Within PBEsol on HSE06 geometries, a complex of a scandium atom occupying a zirconium lattice site and a titanium atom occupying a zirconium lattice site in monoclinic zirconium oxide (space group #14) (charge 0, spin 1/2, about C1 symmetry, nucleus: Ti with 7 O at 1.81 to 2.44 Å, part of the defect, 4.21 Å from the atom with the most spin) (remark: a lower, rearranged state exists) is found to have a net unpaired spin inside the atomic Voronoi polyhedron of -0.002 electrons.